Task: estimate the r²SCAN result for AlGa₂Sb₃ (#156).
Answer: atomic volume 29.0 Å³ per atom

Task: estimate the PBEsol result for B₃N₂P (#156).
Answer: atomic volume 7.6 Å³ per atom